Computed values

BiTiO₃ in P4mm, #99 / rev-vdW-DF2 / magnetization M: 0.1 μB per atom
NaAgO in I4/mmm, #139 / HSE06@PBE / calculated energy gap: 2.4 eV
ScB₇N₈ in Amm2, #38 / GFN1-xTB (tight binding) / cell volume per atom: 9 Å³ per atom
PdNi₃Ge₄ in Pm, #6 / DFT-PBE / density of states within about 0.2 eV of the Fermi energy: 0.318 states/eV per atom
WSSe, two-dimensional structure / DFT-PBEsol / CBM depth below vacuum: 3.7 eV
InGa₃Se₃S in P3m1, #156 / vdW-DF-cx / calculated energy gap: 0.6 eV
GdCo4B4 in P42/nmc, -1.2% uniaxial strain along [110] / MACE-MPA-0 (machine-learned potential) / elastic strain energy: 1.506 meV atom⁻¹ / axial stress under uniaxial loading (tensile positive): -4.128 GPa
PtAsF, two-dimensional structure, +3% in-plane uniaxial strain perpendicular to the shortest lattice vector, other dimensions fixed / DFT (LDA) / elastic strain energy: 4.723 meV atom⁻¹ / σ2D (uniaxial, tensile positive): 1.513 N/m
InGa₂AlSb₄ in Pmm2, #25 / DFT-r2SCAN / electron band mass: 0.04 mₑ
NbWTi2O8 in Imm2, +1% uniaxial strain along [010] / DFT-PBE / maximum first-shell bond length around titanium: 2.064 angstrom / mean transverse strain ε_trans: -0.191 %
Hf₇ZrN₈ in P6̄m2, #187, (101̄0) biaxial strain, ε = +2% / MACE-MPA-0 (machine-learned potential) / elastic strain energy: 15.07 meV atom⁻¹ / ⟨σ∥⟩ (tension positive): 9.865 GPa
PbZrO₂Se in P4/mmm, #123 / DFT-PBEsol (remark: doubtful: it includes the strain energy of another functional's geometry) / ΔHf: -1.9 eV per atom